Relaxed structures from a DFT study of an Al vacancy near the interface of pseudomorphic Al0.25Ga0.75N on GaN(0001)

They can include metastable forms and reference structures, such as a clean host or a free molecule. Learned potentials proposed many of the starting structures, and made any amorphous part.

A periodic cell (Al19Ga140N160, charge -2, net moment 1 μB), relaxed in HSE06:
319
Lattice="12.7344 0 0 0 11.0283 0 0 0 25.7721" pbc="T T T"
N 3.18 1.838 0.673
N 6.365 1.843 0.703
N 9.551 1.838 0.67
N 12.733 1.841 0.716
N 1.587 4.596 0.718
N 4.776 4.594 0.705
N 7.954 4.594 0.703
N 11.144 4.596 0.716
N 3.18 7.356 0.718
N 6.366 7.355 0.672
N 9.551 7.356 0.715
N 12.732 7.354 0.671
N 1.591 10.109 0.716
N 4.771 10.108 0.716
N 7.96 10.108 0.714
N 11.139 10.109 0.715
Ga 1.594 0.923 1.333
Ga 4.772 0.924 1.325
Ga 7.959 0.924 1.324
Ga 11.136 0.923 1.332
Ga 3.184 3.673 1.327
Ga 6.366 3.677 1.335
Ga 9.546 3.673 1.325
Ga 12.732 3.677 1.346
Ga 1.585 6.437 1.334
Ga 4.779 6.434 1.326
Ga 7.953 6.434 1.324
Ga 11.145 6.437 1.332
Ga 3.182 9.191 1.346
Ga 6.366 9.186 1.331
Ga 9.549 9.191 1.344
Ga 12.732 9.186 1.333
N 1.592 0.92 3.293
N 4.772 0.921 3.288
N 7.959 0.921 3.287
N 11.139 0.92 3.292
N 3.182 3.675 3.289
N 6.366 3.677 3.294
N 9.549 3.675 3.288
N 12.733 3.676 3.301
N 1.588 6.435 3.293
N 4.775 6.435 3.288
N 7.956 6.435 3.287
N 11.143 6.435 3.292
N 3.182 9.191 3.301
N 6.366 9.189 3.291
N 9.55 9.191 3.299
N 12.733 9.189 3.292
Ga 3.183 1.839 3.928
Ga 6.366 1.839 3.923
Ga 9.548 1.839 3.927
Ga 12.733 1.838 3.928
Ga 1.592 4.596 3.927
Ga 4.774 4.596 3.924
Ga 7.958 4.596 3.923
Ga 11.139 4.596 3.926
Ga 3.183 7.351 3.927
Ga 6.366 7.352 3.927
Ga 9.549 7.352 3.926
Ga 12.733 7.353 3.932
Ga 1.589 10.11 3.929
Ga 4.775 10.112 3.925
Ga 7.957 10.112 3.925
Ga 11.142 10.11 3.928
N -0.001 1.838 5.883
N 3.182 1.839 5.883
N 6.366 1.839 5.879
N 9.55 1.839 5.881
N 1.591 4.596 5.883
N 4.774 4.596 5.88
N 7.958 4.596 5.879
N 11.142 4.596 5.881
N -0.001 7.353 5.886
N 3.183 7.352 5.883
N 6.366 7.352 5.881
N 9.55 7.352 5.881
N 1.59 10.109 5.884
N 4.774 10.11 5.881
N 7.958 10.11 5.88
N 11.143 10.109 5.883
Ga 1.59 0.919 6.523
Ga 4.775 0.919 6.521
Ga 7.957 0.919 6.521
Ga 11.142 0.919 6.523
Ga -0.001 3.676 6.523
Ga 3.183 3.678 6.523
Ga 6.367 3.677 6.52
Ga 9.549 3.677 6.521
Ga 1.591 6.434 6.524
Ga 4.774 6.433 6.522
Ga 7.958 6.433 6.521
Ga 11.141 6.434 6.523
Ga -0.001 9.191 6.526
Ga 3.183 9.191 6.523
Ga 6.367 9.191 6.52
Ga 9.55 9.191 6.523
N 1.589 0.918 8.473
N 4.775 0.919 8.47
N 7.958 0.919 8.469
N 11.143 0.918 8.472
N -0.001 3.676 8.475
N 3.183 3.678 8.473
N 6.367 3.677 8.471
N 9.551 3.677 8.469
N 1.59 6.433 8.475
N 4.774 6.433 8.472
N 7.959 6.434 8.47
N 11.142 6.434 8.473
N -0.001 9.19 8.477
N 3.182 9.191 8.476
N 6.367 9.192 8.468
N 9.551 9.191 8.474
Ga -0.001 1.837 9.121
Ga 3.183 1.837 9.114
Ga 6.367 1.838 9.119
Ga 9.55 1.838 9.114
Ga 1.592 4.596 9.12
Ga 4.776 4.595 9.121
Ga 7.96 4.596 9.119
Ga 11.141 4.596 9.12
Ga 3.183 7.351 9.12
Ga 6.367 7.355 9.114
Ga 9.551 7.352 9.12
Ga 12.733 7.351 9.122
Ga 1.59 10.11 9.123
Ga 4.777 10.11 9.119
Ga 7.957 10.11 9.119
Ga 11.142 10.11 9.123
N 0 1.835 11.07
N 3.18 1.836 11.055
N 6.368 1.835 11.061
N 9.554 1.837 11.052
N 1.592 4.597 11.068
N 4.775 4.596 11.068
N 7.963 4.598 11.062
N 11.142 4.598 11.065
N 0 7.351 11.069
N 3.181 7.35 11.068
N 6.367 7.357 11.055
N 9.554 7.351 11.065
N 1.589 10.11 11.072
N 4.778 10.109 11.064
N 7.957 10.109 11.063
N 11.145 10.11 11.071
Ga 1.594 0.921 11.721
Ga 4.774 0.92 11.719
Ga 7.963 0.921 11.719
Ga 11.137 0.922 11.722
Ga 3.183 3.67 11.712
Ga 6.375 3.672 11.716
Ga 9.55 3.672 11.719
Ga 12.731 3.676 11.711
Ga 1.59 6.433 11.723
Ga 4.781 6.439 11.712
Ga 7.956 6.436 11.72
Ga 11.14 6.432 11.726
Ga 3.186 9.191 11.711
Ga 6.369 9.191 11.725
Ga 9.548 9.19 11.713
Ga 12.732 9.187 11.723
N 4.729 0.934 13.65
N 8.004 0.936 13.65
N 9.56 3.631 13.65
N 0.001 3.675 13.649
N 6.376 3.673 13.646
N 3.183 9.188 13.649
N 9.552 9.191 13.648
N 1.618 0.933 13.673
N 11.117 0.934 13.672
N 3.181 3.635 13.658
N 1.564 6.446 13.677
N 11.171 6.447 13.676
N 4.809 6.459 13.658
N 7.924 6.468 13.65
N 0 9.15 13.676
N 6.366 9.166 13.674
Al 3.189 1.833 14.281
Ga 6.369 1.836 14.348
Al 9.546 1.842 14.284
Ga 12.732 1.84 14.301
Ga 1.594 4.585 14.301
Ga 4.8 4.583 14.253
Ga 7.963 4.598 14.348
Ga 11.131 4.585 14.313
Al 12.731 7.345 14.288
Ga 3.19 7.352 14.302
Al 6.375 7.358 14.283
Ga 9.54 7.351 14.314
Ga 1.595 10.104 14.299
Ga 4.776 10.121 14.313
Ga 7.963 10.125 14.313
Ga 11.136 10.108 14.302
N 6.352 1.655 16.186
N 3.174 1.822 16.174
N 9.557 1.838 16.172
N 4.535 4.736 16.154
N 8.114 4.703 16.186
N 0.006 7.349 16.179
N 6.375 7.366 16.174
N 0.004 1.868 16.255
N 1.556 4.567 16.254
N 11.212 4.57 16.255
N 3.168 7.389 16.254
N 9.586 7.426 16.255
N 4.716 10.049 16.256
N 1.614 10.087 16.252
N 8.018 10.07 16.256
N 11.126 10.104 16.255
Ga 7.934 0.95 16.845
Ga 9.512 3.686 16.845
Ga 7.969 6.422 16.849
Ga 11.141 6.424 16.846
Ga 6.377 9.2 16.846
Ga 1.598 0.915 16.857
Ga 4.795 0.918 16.851
Ga 11.123 0.936 16.855
Ga 3.155 3.621 16.887
Al -0.001 3.67 16.857
Ga 1.584 6.426 16.856
Ga 4.805 6.495 16.884
Al 3.172 9.184 16.857
Al 9.564 9.199 16.857
Ga 12.73 9.177 16.855
N 1.62 0.936 18.82
N 4.728 0.925 18.821
N 7.995 0.935 18.818
N 11.11 0.941 18.82
N 3.169 3.633 18.828
N 9.557 3.639 18.817
N 0.001 3.674 18.753
N 1.557 6.448 18.819
N 4.803 6.468 18.826
N 7.932 6.471 18.819
N 11.177 6.451 18.815
N 3.173 9.187 18.753
N 6.366 9.157 18.816
N 9.558 9.196 18.755
N 12.733 9.152 18.818
N 6.348 3.687 18.993
Al 3.19 1.833 19.419
Al 9.538 1.846 19.407
Ga 12.731 1.846 19.414
Ga 6.362 1.876 19.374
Ga 1.582 4.588 19.42
Ga 4.796 4.585 19.413
Ga 7.923 4.583 19.373
Ga 11.137 4.587 19.406
Al 12.73 7.349 19.411
Ga 3.181 7.359 19.419
Al 6.375 7.354 19.414
Ga 9.547 7.36 19.408
Ga 1.596 10.105 19.416
Ga 4.769 10.109 19.408
Ga 7.964 10.117 19.405
Ga 11.134 10.111 19.414
N 3.179 1.838 21.317
N 9.55 1.839 21.31
N -0.001 7.354 21.308
N 6.364 7.354 21.314
N 6.363 1.841 21.397
N 12.733 1.876 21.381
N 1.55 4.578 21.384
N 4.767 4.6 21.412
N 7.955 4.597 21.396
N 11.179 4.578 21.378
N 3.174 7.395 21.384
N 9.557 7.396 21.379
N 1.619 10.093 21.381
N 4.736 10.083 21.38
N 7.993 10.085 21.378
N 11.112 10.094 21.381
Al 6.365 3.677 21.886
Ga 1.597 0.926 21.973
Ga 4.772 0.92 21.97
Ga 7.959 0.922 21.966
Ga 11.129 0.928 21.97
Ga 3.178 3.672 21.98
Ga 9.546 3.675 21.966
Al 12.729 3.678 21.974
Ga 1.581 6.437 21.972
Ga 4.776 6.442 21.978
Ga 7.956 6.437 21.968
Ga 11.146 6.436 21.967
Al 3.18 9.192 21.975
Ga 6.367 9.183 21.967
Al 9.55 9.191 21.97
Ga 12.731 9.183 21.971
N 6.364 3.678 23.838
N 1.621 0.938 23.939
N 4.732 0.936 23.941
N 7.997 0.937 23.939
N 11.108 0.939 23.937
N 3.174 3.634 23.946
N 9.554 3.635 23.939
N 12.732 3.677 23.876
N 1.554 6.454 23.938
N 4.807 6.463 23.945
N 7.923 6.462 23.94
N 11.176 6.454 23.935
N 3.179 9.191 23.876
N 6.365 9.155 23.936
N 9.551 9.192 23.873
N 12.732 9.15 23.937
Al 3.18 1.837 24.54
Al 9.549 1.839 24.536
Ga 12.731 1.844 24.528
Ga 6.365 1.852 24.503
Ga 1.585 4.593 24.531
Ga 4.785 4.59 24.506
Ga 7.946 4.59 24.503
Ga 11.142 4.593 24.527
Ga 3.181 7.358 24.53
Al 6.367 7.357 24.538
Ga 9.548 7.358 24.525
Al 12.731 7.352 24.538
Ga 1.593 10.108 24.529
Ga 4.77 10.109 24.527
Ga 7.962 10.11 24.525
Ga 11.136 10.108 24.526

A periodic cell (Al19Ga140N160, charge -3), relaxed in HSE06:
319
Lattice="12.7344 0 0 0 11.0283 0 0 0 25.7721" pbc="T T T"
N -0.001 1.841 0.717
N 3.179 1.837 0.673
N 6.366 1.844 0.686
N 9.553 1.837 0.673
N 1.587 4.596 0.717
N 4.779 4.593 0.686
N 7.953 4.593 0.686
N 11.145 4.596 0.717
N -0.001 7.354 0.67
N 3.179 7.356 0.716
N 6.366 7.356 0.671
N 9.553 7.356 0.716
N 1.592 10.109 0.716
N 4.772 10.106 0.716
N 7.96 10.106 0.716
N 11.14 10.109 0.716
Ga 1.596 0.923 1.331
Ga 4.776 0.927 1.313
Ga 7.956 0.927 1.313
Ga 11.136 0.923 1.331
Ga 3.19 3.675 1.314
Ga 6.366 3.677 1.319
Ga 9.542 3.675 1.314
Ga 12.733 3.677 1.344
Ga 1.586 6.437 1.33
Ga 4.779 6.429 1.313
Ga 7.952 6.429 1.313
Ga 11.146 6.437 1.33
Ga -0.001 9.185 1.331
Ga 3.183 9.191 1.343
Ga 6.366 9.184 1.329
Ga 9.549 9.191 1.343
N 1.592 0.92 3.292
N 4.774 0.922 3.281
N 7.958 0.922 3.281
N 11.14 0.92 3.292
N 3.183 3.676 3.282
N 6.366 3.677 3.284
N 9.549 3.676 3.282
N 12.733 3.676 3.3
N 1.588 6.435 3.292
N 4.775 6.433 3.281
N 7.956 6.433 3.281
N 11.144 6.435 3.292
N 3.182 9.191 3.299
N 6.366 9.189 3.29
N 9.55 9.191 3.299
N 12.733 9.188 3.292
Ga -0.001 1.838 3.927
Ga 3.185 1.84 3.923
Ga 6.366 1.84 3.917
Ga 9.547 1.84 3.923
Ga 1.594 4.595 3.923
Ga 4.775 4.596 3.917
Ga 7.957 4.596 3.917
Ga 11.138 4.595 3.923
Ga -0.001 7.353 3.932
Ga 3.185 7.351 3.923
Ga 6.366 7.35 3.921
Ga 9.547 7.351 3.923
Ga 1.59 10.11 3.928
Ga 4.776 10.113 3.922
Ga 7.956 10.113 3.922
Ga 11.142 10.11 3.928
N -0.001 1.838 5.881
N 3.183 1.839 5.878
N 6.366 1.839 5.873
N 9.55 1.839 5.878
N 1.591 4.596 5.879
N 4.774 4.596 5.874
N 7.958 4.596 5.874
N 11.141 4.596 5.879
N -0.001 7.353 5.885
N 3.183 7.352 5.879
N 6.366 7.352 5.877
N 9.549 7.352 5.879
N 1.59 10.109 5.882
N 4.774 10.111 5.877
N 7.958 10.111 5.877
N 11.142 10.109 5.882
Ga 1.591 0.92 6.523
Ga 4.776 0.92 6.521
Ga 7.956 0.92 6.521
Ga 11.141 0.92 6.523
Ga -0.001 3.677 6.523
Ga 3.184 3.678 6.521
Ga 6.366 3.677 6.519
Ga 9.548 3.678 6.521
Ga 1.592 6.433 6.524
Ga 4.774 6.433 6.521
Ga 7.957 6.433 6.521
Ga 11.14 6.433 6.524
Ga -0.001 9.191 6.527
Ga 3.183 9.191 6.523
Ga 6.366 9.191 6.519
Ga 9.548 9.191 6.523
N 1.589 0.918 8.471
N 4.775 0.92 8.467
N 7.957 0.92 8.467
N 11.142 0.918 8.471
N 3.183 3.678 8.468
N 6.366 3.677 8.467
N 9.549 3.678 8.468
N 12.733 3.676 8.473
N 1.59 6.434 8.472
N 4.774 6.434 8.468
N 7.958 6.434 8.468
N 11.141 6.434 8.472
N 3.182 9.191 8.473
N 6.366 9.192 8.466
N 9.55 9.191 8.473
N 12.733 9.19 8.476
Ga -0.001 1.837 9.124
Ga 3.183 1.839 9.118
Ga 6.366 1.84 9.124
Ga 9.549 1.839 9.118
Ga 1.593 4.596 9.124
Ga 4.775 4.596 9.125
Ga 7.957 4.596 9.124
Ga 11.139 4.596 9.124
Ga -0.001 7.351 9.125
Ga 3.183 7.351 9.124
Ga 6.366 7.354 9.118
Ga 9.549 7.351 9.124
Ga 1.591 10.11 9.126
Ga 4.777 10.111 9.123
Ga 7.955 10.111 9.123
Ga 11.141 10.11 9.126
N -0.001 1.836 11.068
N 3.18 1.838 11.053
N 6.366 1.838 11.062
N 9.552 1.838 11.053
N 1.592 4.598 11.066
N 4.773 4.597 11.062
N 7.959 4.597 11.062
N 11.14 4.598 11.066
N -0.001 7.351 11.068
N 3.181 7.35 11.066
N 6.366 7.357 11.053
N 9.552 7.35 11.066
N 1.588 10.111 11.071
N 4.777 10.11 11.064
N 7.955 10.11 11.064
N 11.144 10.111 11.071
Ga 1.596 0.923 11.726
Ga 4.773 0.923 11.728
Ga 7.959 0.923 11.728
Ga 11.136 0.923 11.726
Ga 3.186 3.674 11.728
Ga 6.366 3.677 11.736
Ga 9.546 3.674 11.728
Ga 12.733 3.679 11.717
Ga 1.592 6.432 11.731
Ga 4.78 6.435 11.729
Ga 7.952 6.434 11.729
Ga 11.14 6.432 11.731
Ga -0.001 9.187 11.728
Ga 3.186 9.19 11.718
Ga 6.366 9.19 11.73
Ga 9.546 9.19 11.718
N 12.733 3.676 13.648
N 3.18 9.191 13.649
N 9.551 9.191 13.649
N 1.616 0.933 13.673
N 4.73 0.937 13.655
N 8.002 0.937 13.655
N 11.116 0.933 13.673
N 3.175 3.631 13.655
N 9.556 3.631 13.655
N 6.366 3.678 13.651
N 1.562 6.447 13.677
N 11.17 6.447 13.677
N 4.81 6.466 13.656
N 7.922 6.466 13.656
N 6.366 9.169 13.674
N 12.733 9.151 13.677
Ga -0.001 1.843 14.304
Al 3.188 1.842 14.287
Al 9.544 1.842 14.287
Ga 1.602 4.584 14.317
Ga 11.13 4.584 14.317
Al -0.001 7.344 14.293
Ga 3.196 7.348 14.318
Ga 9.536 7.348 14.318
Al 6.366 7.356 14.29
Ga 1.596 10.107 14.305
Ga 4.773 10.124 14.318
Ga 7.959 10.125 14.318
Ga 11.136 10.107 14.305
Ga 6.366 1.854 14.365
Ga 4.789 4.591 14.365
Ga 7.943 4.591 14.365
N 6.366 1.645 16.202
N 3.171 1.832 16.174
N 9.561 1.832 16.174
N 4.61 4.697 16.202
N 8.123 4.696 16.202
N -0.001 7.352 16.181
N 6.366 7.368 16.175
N -0.001 1.869 16.256
N 1.525 4.568 16.257
N 11.207 4.568 16.257
N 3.149 7.422 16.257
N 9.583 7.421 16.257
N 1.608 10.102 16.256
N 4.714 10.059 16.258
N 8.018 10.058 16.258
N 11.124 10.102 16.256
Ga 4.79 0.933 16.843
Ga 7.943 0.932 16.843
Ga 3.21 3.682 16.843
Ga 9.522 3.682 16.843
Ga 1.592 6.422 16.845
Ga 4.78 6.42 16.841
Ga 7.952 6.42 16.841
Ga 11.14 6.421 16.845
Ga 6.366 9.19 16.843
Ga 1.605 0.933 16.856
Ga 11.127 0.933 16.856
Al -0.001 3.673 16.856
Ga -0.001 9.178 16.854
Al 3.167 9.192 16.855
Al 9.564 9.191 16.855
N 1.62 0.939 18.823
N 4.727 0.925 18.818
N 8.005 0.925 18.818
N 11.112 0.939 18.823
N 3.166 3.634 18.818
N 9.566 3.634 18.818
N 12.733 3.671 18.755
N 1.555 6.449 18.817
N 11.177 6.449 18.817
N 4.8 6.473 18.817
N 7.932 6.473 18.817
N 3.17 9.193 18.755
N 6.366 9.157 18.818
N 9.562 9.193 18.755
N 12.733 9.152 18.82
Ga -0.001 1.847 19.414
Al 3.191 1.843 19.41
Ga 6.366 1.819 19.396
Al 9.542 1.843 19.41
N 6.366 3.677 19.391
Ga 1.586 4.585 19.408
Ga 4.759 4.608 19.396
Ga 7.973 4.607 19.396
Ga 11.146 4.586 19.408
Al -0.001 7.347 19.407
Al 6.366 7.35 19.405
Ga 3.183 7.36 19.406
Ga 9.549 7.36 19.406
Ga 1.596 10.11 19.413
Ga 4.765 10.107 19.405
Ga 7.967 10.107 19.405
Ga 11.136 10.11 19.413
N 3.18 1.837 21.315
N 9.552 1.837 21.315
N -0.001 7.355 21.308
N 6.366 7.353 21.312
N 6.366 1.775 21.412
N -0.001 1.876 21.384
N 1.543 4.577 21.381
N 4.719 4.628 21.412
N 8.012 4.628 21.412
N 11.189 4.578 21.381
N 3.166 7.402 21.38
N 9.566 7.402 21.38
N 1.617 10.096 21.383
N 4.731 10.074 21.38
N 8.001 10.074 21.38
N 11.115 10.096 21.383
Al 6.366 3.677 21.643
Ga 1.6 0.928 21.969
Ga 4.765 0.907 21.976
Ga 7.967 0.907 21.976
Ga 11.132 0.928 21.969
Ga 3.17 3.674 21.977
Ga 9.562 3.674 21.977
Al 12.733 3.678 21.974
Ga 1.583 6.435 21.964
Ga 4.769 6.449 21.975
Ga 7.963 6.449 21.974
Ga 11.149 6.435 21.964
Ga -0.001 9.182 21.968
Al 3.175 9.19 21.971
Ga 6.366 9.181 21.961
Al 9.556 9.19 21.971
N 6.366 3.677 23.772
N 1.621 0.938 23.939
N 4.728 0.933 23.946
N 8.005 0.933 23.947
N 11.111 0.937 23.939
N 3.17 3.631 23.947
N 9.562 3.631 23.947
N 12.733 3.676 23.878
N 1.554 6.453 23.936
N 4.807 6.468 23.946
N 7.925 6.468 23.946
N 11.178 6.453 23.936
N 12.733 9.149 23.938
N 3.178 9.191 23.876
N 6.366 9.156 23.935
N 9.554 9.191 23.876
Ga -0.001 1.844 24.526
Al 3.18 1.837 24.538
Al 9.552 1.837 24.538
Ga 6.366 1.872 24.465
Ga 1.588 4.593 24.527
Ga 4.803 4.58 24.465
Ga 7.928 4.58 24.465
Ga 11.144 4.593 24.527
Al -0.001 7.351 24.535
Ga 3.182 7.356 24.525
Al 6.366 7.358 24.535
Ga 9.55 7.356 24.525
Ga 1.594 10.107 24.525
Ga 4.77 10.108 24.524
Ga 7.962 10.108 24.524
Ga 11.138 10.107 24.525
